| crystal | space group | system | theory | remark | result |
|---|---|---|---|---|---|
| Hf3Zr3SiN7 | No. 107 | - | PET-OMAD-S (machine-learned potential) | without LO-TO splitting | maximum zone-center phonon frequency (no LO-TO splitting) 655 cm^-1 |
| ordered Ge0.75Si0.25O2 | No. 12 | -2.4% [001] uniaxial strain | rigid-ion Morse (force field) | - | strain energy 5.840 meV/atom; σ (uniaxial, tension positive) -8.537 GPa |